Task: estimate the HSE06 hybrid DFT result for a pair made of a hafnium-on-silicon substitution and a tin-on-silicon substitution in quartz (silicon dioxide) (space group P3_221, #154).
Answer: net spin moment (charge 0) 0 μB

Q: What does HSE06 hybrid DFT give for a pair made of an aluminum-on-hafnium substitution and a tantalum-on-hafnium substitution in baddeleyite-type hafnium dioxide (remark: the host may rearrange around Al_Hf–Ta_Hf(+2))?
A: The net spin moment (charge +2) is 2 μB.

Task: estimate the HSE06 hybrid DFT result for N on O's site next to a vacancy of O in InGaZnO4 (space group P2/m) (an ordered alloy) (remark: the host may rearrange around N_O–v_O(+7); N_O–v_O(+7) may not be converged).
Answer: net spin moment (charge +7) 0 μB

Task: estimate the HSE06 hybrid DFT result for Ca on Ga's site next to Li on Ga's site in wurtzite GaN (space group P63mc).
Answer: net spin moment (charge -2) 1 μB and net spin moment (charge -3) 0 μB

Task: estimate the HSE06 hybrid DFT result for a pair made of a fluorine-on-oxygen substitution and hydrogen in an interstitial position in MgO (magnesia).
Answer: net spin moment (charge +2) 0 μB and net spin moment (charge 0) 0 μB

Task: estimate the HSE06 hybrid DFT result for C on N's site next to a vacancy of Al in wurtzite AlN (space group P63mc) (remark: C_N–v_Al(+2) can rearrange into a lower defect; C_N–v_Al(+2) may not be converged; C_N–v_Al can rearrange into a lower defect).
Answer: net spin moment (charge +2) 0 μB

Q: What does HSE06 hybrid DFT give for an oxygen divacancy in rutile germanium oxide?
A: The net spin moment (charge +2) is 0 μB, the net spin moment (charge +1) is 1 μB and the net spin moment (charge 0) is 0 μB.

Q: What does HSE06 hybrid DFT give for F on O's site next to N on O's site in Si2N2O (space group Cmc21) (remark: F_O–N_O(-2) has rearranged away from the named sites)?
A: The net spin moment (charge -2) is 0 μB.

Task: estimate the HSE06 hybrid DFT result for hydrogen in an interstitial position in monoclinic zirconium oxide.
Answer: net spin moment (charge +1) 0 μB and net spin moment (charge -1) 0 μB

Q: What does HSE06 hybrid DFT give for a nitrogen-on-oxygen substitution in theta-aluminium oxide?
A: The net spin moment (charge +3) is 0 μB, the net spin moment (charge +2) is 1 μB, the net spin moment (charge +1) is 0 μB, the net spin moment (charge 0) is 1 μB and the net spin moment (charge -1) is 0 μB.

Q: What does HSE06 hybrid DFT give for a silicon vacancy in zircon-type hafnium orthosilicate (remark: v_Si can rearrange into a lower defect)?
A: The net spin moment (charge -1) is 1 μB.

Q: What does HSE06 hybrid DFT give for a gallium vacancy in beta-gallia (space group C2/m, #12) (remark: the host may rearrange around v_Ga(-2); v_Ga can rearrange into a lower defect)?
A: The net spin moment (charge -2) is 1 μB.

Task: estimate the HSE06 hybrid DFT result for a pair made of a sulfur-on-carbon substitution and a silicon vacancy in 4H-silicon carbide (remark: S_C–v_Si can rearrange into a lower defect; another spin is within 0.1 eV).
Answer: net spin moment (charge +1) 1 μB and net spin moment (charge 0) 2 μB

Q: What does HSE06 hybrid DFT give for a germanium–silicon divacancy in zinc-blende SiGe (long-range-ordered alloy) (remark: v_Ge–v_Si can rearrange into a lower defect; another spin is within 0.1 eV)?
A: The net spin moment (charge -1) is 1 μB and the net spin moment (charge -2) is 2 μB.

Task: estimate the HSE06 hybrid DFT result for a pair made of an oxygen-on-sulfur substitution and an oxygen-on-sulfur substitution in molybdenite (molybdenum(IV) sulfide) (space group P6_3/mmc, #194).
Answer: net spin moment (charge 0) 0 μB

Task: estimate the HSE06 hybrid DFT result for O on As's site next to a vacancy of As in zinc-blende GaAs (space group F-43m) (remark: the host may rearrange around O_As–v_As(+2); O_As–v_As can rearrange into a lower defect).
Answer: net spin moment (charge +2) 0 μB